Computed values

| crystal | symmetry | case | functional | calculated direct band gap [eV] |
|---|---|---|---|---|
| Cd2SSe | I-42d | (110) surface, 6.3 Å film | HISS | 2.891 |
| PdP2S6 | C2 | sheet, 2 layers | rVV10 | 0.810 |